With DFT (r2SCAN), we obtain for Sc$_{3}$Rh$_{2}$Pd [P4/mmm, tetragonal] a PDOS(E$_{F}$) of scandium 3d orbitals per eV per atom of Sc of 0.36, a PDOS(E$_{F}$) of rhodium 4d orbitals per eV per atom of Rh of 0.27 and a PDOS(E$_{F}$) of palladium 4d orbitals per eV per atom of Pd of 0.17. Calculations on UAs [Pm$\bar{3}$m, cubic] with DFT (r2SCAN) yield a PDOS(E$_{F}$) of uranium 6d orbitals per eV per atom of U of 0.063, a PDOS(E$_{F}$) of uranium 5f orbitals per eV per atom of U of 0.35, a PDOS(E$_{F}$) of arsenic 4s orbitals per eV per atom of As of 0.00 and a PDOS(E$_{F}$) of arsenic 4p orbitals per eV per atom of As of 0.019. With DFT (r2SCAN), we obtain for Ti3SnC2 MAX phase [P63/mmc] a PDOS(E$_{F}$) of titanium 3d orbitals per eV per atom of Ti of 0.56, a PDOS(E$_{F}$) of tin 5s orbitals per eV per atom of Sn of 0.015, a PDOS(E$_{F}$) of tin 5p orbitals per eV per atom of Sn of 0.14 and a PDOS(E$_{F}$) of carbon 2p orbitals per eV per atom of C of 0.043. With DFT (r2SCAN), we obtain for Pt$_{7}$Cu$_{3}$ [C2/m, monoclinic] a PDOS(E$_{F}$) of platinum 5d orbitals per eV per atom of Pt of 0.77 and a PDOS(E$_{F}$) of copper 3d orbitals per eV per atom of Cu of 0.30. With DFT (r2SCAN), we obtain for Sc5Rh2Al4 [Pbam] a PDOS(E$_{F}$) of scandium 3d orbitals per eV per atom of Sc of 0.55, a PDOS(E$_{F}$) of rhodium 4d orbitals per eV per atom of Rh of 0.28 and a PDOS(E$_{F}$) of aluminum 3p orbitals per eV per atom of Al of 0.37. With DFT (r2SCAN), we obtain for LaAg$_{2}$GaAl [P4/nmm, tetragonal] a PDOS(E$_{F}$) of lanthanum 5d orbitals per eV per atom of La of 1.15, a PDOS(E$_{F}$) of lanthanum 4f orbitals per eV per atom of La of 0.092, a PDOS(E$_{F}$) of silver 4d orbitals per eV per atom of Ag of 0.087, a PDOS(E$_{F}$) of gallium 4s orbitals per eV per atom of Ga of 0.044, a PDOS(E$_{F}$) of gallium 4p orbitals per eV per atom of Ga of 0.46 and a PDOS(E$_{F}$) of aluminum 3p orbitals per eV per atom of Al of 0.75. With DFT (r2SCAN), we obtain for Mg4RhIrIn2 [P-6m2] a PDOS(E$_{F}$) of rhodium 4d orbitals per eV per atom of Rh of 0.55, a PDOS(E$_{F}$) of iridium 5d orbitals per eV per atom of Ir of 0.58, a PDOS(E$_{F}$) of indium 5s orbitals per eV per atom of In of 0.077 and a PDOS(E$_{F}$) of indium 5p orbitals per eV per atom of In of 0.80. With DFT (r2SCAN), we obtain for Nb14WRh [Cmmm] a PDOS(E$_{F}$) of niobium 4d orbitals per eV per atom of Nb of 0.87, a PDOS(E$_{F}$) of tungsten 5d orbitals per eV per atom of W of 0.49 and a PDOS(E$_{F}$) of rhodium 4d orbitals per eV per atom of Rh of 0.34. Calculations on CrFe2Pd6 [Fmmm] with DFT (r2SCAN) yield a PDOS(E$_{F}$) of chromium 3d orbitals per eV per atom of Cr of 0.69, a PDOS(E$_{F}$) of iron 3d orbitals per eV per atom of Fe of 0.79 and a PDOS(E$_{F}$) of palladium 4d orbitals per eV per atom of Pd of 0.33. With DFT (r2SCAN), we obtain for Ni$_{2}$PdCu$_{3}$ [R$\bar{3}$m, rhombohedral] a PDOS(E$_{F}$) of nickel 3d orbitals per eV per atom of Ni of 1.23, a PDOS(E$_{F}$) of palladium 4d orbitals per eV per atom of Pd of 0.35 and a PDOS(E$_{F}$) of copper 3d orbitals per eV per atom of Cu of 0.17. With r2SCAN+rVV10, we obtain for InSb$_{2}$Te [P4/mmm, tetragonal] a PDOS(E$_{F}$) of indium 5s orbitals per eV per atom of In of 0.25, a PDOS(E$_{F}$) of indium 5p orbitals per eV per atom of In of 0.17, a PDOS(E$_{F}$) of antimony 5s orbitals per eV per atom of Sb of 0.056, a PDOS(E$_{F}$) of antimony 5p orbitals per eV per atom of Sb of 0.51, a PDOS(E$_{F}$) of tellurium 5s orbitals per eV per atom of Te of 0.036 and a PDOS(E$_{F}$) of tellurium 5p orbitals per eV per atom of Te of 0.29. Calculations on YPd$_{2}$GeSi [P4/nmm, tetragonal] with DFT (r2SCAN) yield a PDOS(E$_{F}$) of yttrium 4d orbitals per eV per atom of Y of 0.73, a PDOS(E$_{F}$) of palladium 4d orbitals per eV per atom of Pd of 0.29, a PDOS(E$_{F}$) of germanium 4s orbitals per eV per atom of Ge of 0.084, a PDOS(E$_{F}$) of germanium 4p orbitals per eV per atom of Ge of 0.30 and a PDOS(E$_{F}$) of silicon 3p orbitals per eV per atom of Si of 0.55. With DFT (r2SCAN), we obtain for GaSi$_{23}$ [Pm$\bar{3}$n, cubic] a PDOS(E$_{F}$) of gallium 4s orbitals per eV per atom of Ga of 0.028, a PDOS(E$_{F}$) of gallium 4p orbitals per eV per atom of Ga of 1.05 and a PDOS(E$_{F}$) of silicon 3p orbitals per eV per atom of Si of 0.12. Calculations on Hf$_{2}$PdPt [Amm2, orthorhombic] with DFT (r2SCAN) yield a PDOS(E$_{F}$) of hafnium 5d orbitals per eV per atom of Hf of 0.60, a PDOS(E$_{F}$) of palladium 4d orbitals per eV per atom of Pd of 0.093 and a PDOS(E$_{F}$) of platinum 5d orbitals per eV per atom of Pt of 0.11. Calculations on TiAlGe [P4/nmm, tetragonal] with DFT (r2SCAN) yield a PDOS(E$_{F}$) of titanium 3d orbitals per eV per atom of Ti of 1.08, a PDOS(E$_{F}$) of aluminum 3p orbitals per eV per atom of Al of 0.099, a PDOS(E$_{F}$) of germanium 4s orbitals per eV per atom of Ge of 0.012 and a PDOS(E$_{F}$) of germanium 4p orbitals per eV per atom of Ge of 0.18. With DFT (r2SCAN), we obtain for ScZr$_{5}$Ru$_{4}$ [P4/mmm, tetragonal] a PDOS(E$_{F}$) of scandium 3d orbitals per eV per atom of Sc of 0.84, a PDOS(E$_{F}$) of zirconium 4d orbitals per eV per atom of Zr of 0.42 and a PDOS(E$_{F}$) of ruthenium 4d orbitals per eV per atom of Ru of 0.21. Calculations on CuNi$_{5}$S$_{8}$ [F$\bar{4}$3m, cubic] with DFT (r2SCAN) yield a PDOS(E$_{F}$) of copper 3d orbitals per eV per atom of Cu of 0.30, a PDOS(E$_{F}$) of nickel 3d orbitals per eV per atom of Ni of 0.51 and a PDOS(E$_{F}$) of sulfur 3p orbitals per eV per atom of S of 0.44. With r2SCAN+rVV10, we obtain for RhAuBi$_{6}$ [R$\bar{3}$, rhombohedral] a PDOS(E$_{F}$) of rhodium 4d orbitals per eV per atom of Rh of 0.39, a PDOS(E$_{F}$) of gold 5d orbitals per eV per atom of Au of 0.060, a PDOS(E$_{F}$) of bismuth 6s orbitals per eV per atom of Bi of 0.034 and a PDOS(E$_{F}$) of bismuth 6p orbitals per eV per atom of Bi of 0.51. Calculations on V$_{6}$CrFe$_{2}$ [P$\bar{3}$m1, trigonal] with DFT (r2SCAN) yield a PDOS(E$_{F}$) of vanadium 3d orbitals per eV per atom of V of 0.76, a PDOS(E$_{F}$) of chromium 3d orbitals per eV per atom of Cr of 0.48 and a PDOS(E$_{F}$) of iron 3d orbitals per eV per atom of Fe of 0.47. Calculations on Sc$_{2}$Cr$_{2}$C$_{3}$ [C2/m, monoclinic] with DFT (r2SCAN) yield a PDOS(E$_{F}$) of scandium 3d orbitals per eV per atom of Sc of 0.31, a PDOS(E$_{F}$) of chromium 3d orbitals per eV per atom of Cr of 0.82 and a PDOS(E$_{F}$) of carbon 2p orbitals per eV per atom of C of 0.095. Calculations on Nb2PtSi2 [C2/m] with DFT (r2SCAN) yield a PDOS(E$_{F}$) of niobium 4d orbitals per eV per atom of Nb of 0.37, a PDOS(E$_{F}$) of platinum 5d orbitals per eV per atom of Pt of 0.086 and a PDOS(E$_{F}$) of silicon 3p orbitals per eV per atom of Si of 0.046. Calculations on TiVCr [Cmcm, orthorhombic] with DFT (r2SCAN) yield a PDOS(E$_{F}$) of titanium 3d orbitals per eV per atom of Ti of 0.80, a PDOS(E$_{F}$) of vanadium 3d orbitals per eV per atom of V of 0.98 and a PDOS(E$_{F}$) of chromium 3d orbitals per eV per atom of Cr of 0.93. Calculations on Pd3ScS4 [Pm-3n] with DFT (r2SCAN) yield a PDOS(E$_{F}$) of palladium 4d orbitals per eV per atom of Pd of 0.52, a PDOS(E$_{F}$) of scandium 3d orbitals per eV per atom of Sc of 0.36 and a PDOS(E$_{F}$) of sulfur 3p orbitals per eV per atom of S of 0.32. With DFT (r2SCAN), we obtain for MgVPd$_{6}$ [P4/mmm, tetragonal] a PDOS(E$_{F}$) of vanadium 3d orbitals per eV per atom of V of 0.95 and a PDOS(E$_{F}$) of palladium 4d orbitals per eV per atom of Pd of 0.60. With r2SCAN+rVV10, we obtain for PdPt$_{3}$Se$_{8}$ [R$\bar{3}$m, rhombohedral] a PDOS(E$_{F}$) of palladium 4d orbitals per eV per atom of Pd of 0.050, a PDOS(E$_{F}$) of platinum 5d orbitals per eV per atom of Pt of 0.005 and a PDOS(E$_{F}$) of selenium 4p orbitals per eV per atom of Se of 0.083. Calculations on Y$_{2}$Co$_{2}$Zn [Immm, orthorhombic] with DFT (r2SCAN) yield a PDOS(E$_{F}$) of yttrium 4d orbitals per eV per atom of Y of 0.60, a PDOS(E$_{F}$) of cobalt 3d orbitals per eV per atom of Co of 0.37 and a PDOS(E$_{F}$) of zinc 3d orbitals per eV per atom of Zn of 0.010. With DFT (r2SCAN), we obtain for Ca2AuZnSn2 [P-6m2] a PDOS(E$_{F}$) of calcium 3d orbitals per eV per atom of Ca of 0.38, a PDOS(E$_{F}$) of gold 5d orbitals per eV per atom of Au of 0.18, a PDOS(E$_{F}$) of zinc 3d orbitals per eV per atom of Zn of 0.011, a PDOS(E$_{F}$) of tin 5s orbitals per eV per atom of Sn of 0.009 and a PDOS(E$_{F}$) of tin 5p orbitals per eV per atom of Sn of 0.89. Calculations on TiCu2Si2 [I4/mmm] with DFT (r2SCAN) yield a PDOS(E$_{F}$) of titanium 3d orbitals per eV per atom of Ti of 0.79, a PDOS(E$_{F}$) of copper 3d orbitals per eV per atom of Cu of 0.038 and a PDOS(E$_{F}$) of silicon 3p orbitals per eV per atom of Si of 0.080. Calculations on Sr3Ni2Cu2P4 [P-3m1] with DFT (r2SCAN) yield a PDOS(E$_{F}$) of strontium 4d orbitals per eV per atom of Sr of 0.22, a PDOS(E$_{F}$) of nickel 3d orbitals per eV per atom of Ni of 0.56, a PDOS(E$_{F}$) of copper 3d orbitals per eV per atom of Cu of 0.12 and a PDOS(E$_{F}$) of phosphorus 3p orbitals per eV per atom of P of 0.32. With DFT (r2SCAN), we obtain for Li$_{4}$Pr$_{3}$Ge$_{4}$ [Immm, orthorhombic] a PDOS(E$_{F}$) of praseodymium 5d orbitals per eV per atom of Pr of 0.38, a PDOS(E$_{F}$) of germanium 4s orbitals per eV per atom of Ge of 0.008 and a PDOS(E$_{F}$) of germanium 4p orbitals per eV per atom of Ge of 0.33. Calculations on BaLa$_{4}$Mg$_{5}$ [P4/mmm, tetragonal] with DFT (r2SCAN) yield a PDOS(E$_{F}$) of barium 5d orbitals per eV per atom of Ba of 1.26, a PDOS(E$_{F}$) of lanthanum 5d orbitals per eV per atom of La of 1.44 and a PDOS(E$_{F}$) of lanthanum 4f orbitals per eV per atom of La of 0.12. Calculations on HfTiAuN [Cmcm, orthorhombic] with DFT (r2SCAN) yield a PDOS(E$_{F}$) of hafnium 5d orbitals per eV per atom of Hf of 0.41, a PDOS(E$_{F}$) of titanium 3d orbitals per eV per atom of Ti of 0.44, a PDOS(E$_{F}$) of gold 5d orbitals per eV per atom of Au of 0.048 and a PDOS(E$_{F}$) of nitrogen 2p orbitals per eV per atom of N of 0.034.